Computed values

GeAsTe (space group R3m, rhombohedral) by r2SCAN meta-GGA => ΔHf 0.1 eV atom⁻¹